compound  functional  remark  result
c-GaN with 10^16 cm⁻³ of Mg incorporated during growth (1100 °C, anion share 1, 10^0 bar hydrogen) and a subsequent anneal at 1000 °C  VASP (PBEsol with hybrid band edges)  hydrogen from H2 or its compound with the anion, whichever gives it the lower chemical potential  acceptor level above the valence band maximum 0.127 eV
magnesium-doped AlN containing 40 mol% GaN, with a dopant concentration of 10^15 cm⁻³, grown at 800 °C and anion share 1  VASP (PBEsol with hybrid band edges)  -  acceptor level above the valence band maximum 0.943 eV
CuScO2, doped with 10^19.6 cm⁻³ Mg, grown at 580 °C with anion share 1 and copper share 1 and 10^−1 bar of hydrogen, annealed at 450 °C  HSE06 with PBEsol spin-orbit and vibrational shifts  hydrogen from H2 or its compound with the anion, whichever gives it the lower chemical potential  acceptor level above the valence band maximum 0.256 eV
GaP doped to 10^18.4 cm⁻³ with magnesium, grown at 950 °C in 10^−1 bar of hydrogen with the anion chemical potential a fraction 0.5 of the way from the anion-poor to the anion-rich limit, and subsequently annealed at 550 °C  HSE (33% exact exchange) with charged-cell correction  -  acceptor level above the valence band maximum 0.0392 eV
ZnTe, doped with 10^17.65 cm⁻³ P, grown at 450 °C with anion share 0.31  HSE (33% exact exchange) with Kumagai-Oba correction  -  acceptor level above the valence band maximum 0.0447 eV
Be-doped Cu₂O (10^16.1 cm⁻³) grown at 1100 °C with an anion share of 1  Ours   (r2SCAN)  -  acceptor level above the valence band maximum 0.145 eV; common logarithm of the solubility per cubic centimeter 13.29; chemical-potential supersaturation 0.766 eV
zinc-doped CuGaSe₂ with a dopant concentration of 10^20.7 cm⁻³, annealed at 400 °C after growth at 950 °C, an anion share of 0.9, a copper share of 1 and a hydrogen partial pressure of 10^0 bar  HSE (33% exact exchange)  -  acceptor level above the valence band maximum 0.0408 eV
4H-SiC sample with 10^19.7 aluminum impurity atoms per cubic centimeter, grown at an anion share of 0.8 and a temperature of 2000 °C  HSE06 with charged-cell correction  -  acceptor level above the valence band maximum 0.213 eV
CdTe incorporating 50% ZnTe and 10^20.6 lithium atoms per cm³, grown at 1000 °C with anion share 1 under a hydrogen pressure of 10^0 bar and subsequently heat-treated at 600 °C  HSE (33% exact exchange) with PBEsol spin-orbit shift  -  acceptor level above the valence band maximum 0.0472 eV
GaAs, doped with 10^19.9 cm⁻³ Zn, grown at 1000 °C with anion share 0.65  HSE (33% exact exchange) with charged-cell correction  -  acceptor level above the valence band maximum 0.0236 eV
BAs, doped with 10^18.05 cm⁻³ Be, grown at 900 °C with anion share 1  HSE06 (33% exact exchange in cubic BN) with charge corrections  -  acceptor level above the valence band maximum 0.0488 eV
lithium-doped CuBr containing 10 mol% CuI, with a dopant concentration of 10^16.5 cm⁻³, grown at 190 °C and anion share 1  HSE (33% exact exchange) with PBEsol spin-orbit shift  -  acceptor level above the valence band maximum 0.229 eV
10^19.8 cm⁻³ Ga-doped Ge–50 at.% Si grown at a temperature of 600 °C  HSE (25% exact exchange in Si, 33% in Ge)  -  acceptor level above the valence band maximum 0.0306 eV
Nb-doped WS₂ (10^20.65 cm⁻³) grown at 1100 °C with an anion share of 0.7  HSE06 with PBEsol spin-orbit shift  -  acceptor level above the valence band maximum 0.177 eV
Zn-doped CuI (10^16.5 cm⁻³) grown at 350 °C with an anion share of 0.7  HSE (33% exact exchange) with PBEsol spin-orbit shift  -  acceptor level above the valence band maximum 0.150 eV
CuAlS₂ containing 10^18.8 Na atoms/cm³, grown at 700 °C, anion richness 1 (0 = anion-poor, 1 = anion-rich) and copper share 0.5  VASP (PBEsol with hybrid band edges)  -  acceptor level above the valence band maximum 0.215 eV; compensating charge density (log10 of the value in cm⁻³) 17.88; chemical-potential supersaturation -0.0855 eV
c-GaN with 10^15.2 cm⁻³ of Zn incorporated during growth (1250 °C, anion share 1, 10^0 bar hydrogen) and a subsequent anneal at 1250 °C  VASP (PBEsol)  hydrogen from H2 or its compound with the anion, whichever gives it the lower chemical potential  acceptor level above the valence band maximum 0.179 eV
ZnO, doped with 10^19 cm⁻³ Li, grown at 1300 °C with anion share 1 and 10^0 bar of hydrogen, annealed at 1100 °C  VASP (PBEsol with hybrid band edges)  hydrogen from H2 or its compound with the anion, whichever gives it the lower chemical potential  acceptor level above the valence band maximum 0.400 eV
Na-doped SnS (10^18.3 cm⁻³) grown at 350 °C with an anion share of 1  HSE (33% exact exchange)  -  acceptor level above the valence band maximum 0.00140 eV
GaN incorporating 15% AlN and 10^16.2 magnesium atoms per cm³, grown at 1050 °C with anion share 0.9 under a hydrogen pressure of 10^−2 bar and subsequently heat-treated at 800 °C  VASP (PBEsol)  hydrogen from H2 or its compound with the anion, whichever gives it the lower chemical potential  acceptor level above the valence band maximum 0.223 eV
cubic-phase GaN containing 10^15 magnesium atoms/cm³ and 10^19 indium atoms/cm³, grown in 10^0 bar of hydrogen at 900 °C (anion share 1) and subsequently heat-treated at 850 °C  VASP (PBEsol with hybrid band edges)  hydrogen from H2 or its compound with the anion, whichever gives it the lower chemical potential  acceptor level above the valence band maximum 0.127 eV
AlN incorporating 3% GaN and 10^15.8 magnesium atoms per cm³, grown at 1250 °C with anion share 0.9 under a hydrogen pressure of 10^−2 bar and subsequently heat-treated at 800 °C  VASP (PBEsol with hybrid band edges)  hydrogen from H2 or its compound with the anion, whichever gives it the lower chemical potential  acceptor level above the valence band maximum 1.20 eV
840 °C-grown Ge with 10^20.28/cm³ Ga doping  HSE (25% exact exchange in Si, 33% in Ge)  -  acceptor level above the valence band maximum 0.00983 eV
CdTe, doped with 10^19.2 cm⁻³ As and 10^19 cm⁻³ Cl, grown at 1000 °C with anion share 0.3  HSE (33% exact exchange) with PBEsol spin-orbit shift  -  acceptor level above the valence band maximum 0.0821 eV